Calculated properties

- 2H delafossite CuInO2, +3% uniaxial strain along [0001]: AM05 calculated band gap 0.19 eV
- Ta3Mo5 (Pmmm): BLYP (remark: doubtful: it includes the strain energy of another functional's geometry) formation energy -0.10 eV/atom
- LaAu2Si2 (I4/mmm), -1.5% biaxial strain in the (001) plane: r²SCAN strain normal to the (001) plane 1.397 %
- TiPt3Al2 (P-3m1): EAM (force field) lowest optical phonon at the zone centre (negative if imaginary) 51.60 cm⁻¹